{"formula": "ZnPd2Hf3", "sg": "P4mm, #99", "xc": "DFT (r2SCAN)", "normalized volume derivative of the magnetic moment, (V/M)(dM/dV)": 0.99, "bulk modulus under hydrostatic loading [GPa]": 143}
{"formula": "Ir3Ru3V2", "sg": "P-6m2, #187", "case": "Mössbauer signal from 99Ru nuclei", "xc": "DFT (r2SCAN)", "chemical isomer shift of Ru relative to ruthenium metal [mm/s]": 0.00, "quadrupole coupling eQV_zz at the Ru site [mm/s]": -0.21, "Ru-site V_zz [×10²¹ V/m²]": -2.77, "EFG asymmetry parameter η at the Ru site": 0.20}